Computed values

Crystal, Case, Functional, Remark, Result
"hydrogenated amorphous silicon, with 10% H (modelled as H12Si108)", "reaction Si-H + HCl → Si-Cl + H2 of one molecule with one Si-H bond, at one 1.49 Å bond picked as typical, with the attacked Si bonded to 2 H and 2 Si, and the leaving H to 1 Si", transition-state theory on r2SCAN+rVV10, not checked against measurements; a learned potential made the glass; some cells of the glass have a lower form; no tunnelling or back reaction, "base-10 logarithm of the per-bond reaction rate in s⁻¹ under equilibrium with the gas phase (p = 1 bar, T = 400 °C) -6.4; base-10 logarithm of the per-bond reaction rate in s⁻¹ under equilibrium with the gas phase (p = 1 bar, T = 900 °C) -1.1"
amorphous phase of Zn2SiO4, "reaction Si-O + NH3 → Si-NH2 + H-O of one molecule with one Si-O bond, at one 1.6 Å bond picked for a low transition state, with the attacked Si bonded to 4 O, and the leaving O to 1 Si and 1 Zn at an angle of 109° to the bond", transition-state theory on r2SCAN+rVV10, not checked against measurements; a learned potential made the glass; other bonds change too; may be several orders of magnitude too high; the search is unsure in glasses with a metal; leaves out any barrier to the bond's final parting; includes a lasting rearrangement of the glass; no tunnelling or back reaction, "base-10 logarithm of the per-bond reaction rate in s⁻¹ under equilibrium with the gas phase (p = 1 bar, T = 25 °C) -4.7"